non-crystalline InGaZnO$_{4}$ formed by cooling at 270 kelvin per picosecond, Zn atom (bonded to 4 O; 3.85 Å from the defect) at interstitial H (charge -1; as H on metal; nearest metals Ga at 1.6 Å, Ga at 2.0 Å, In at 2.6 Å, Zn at 3.5 Å and Zn at 3.5 Å) by LAK on r²SCAN geometries (remark: such values missed their lab check; a learned potential made the glass; usually not the lowest form at this charge) → quadrupole coupling C_Q of ⁶⁷Zn 19.1 MHz